First-principles data

brownmillerite In₂Sr₂O₅
functional: r2SCAN
remark: doubtful
hole effective mass m_h* harmonically averaged over directions: 0.747 mₑ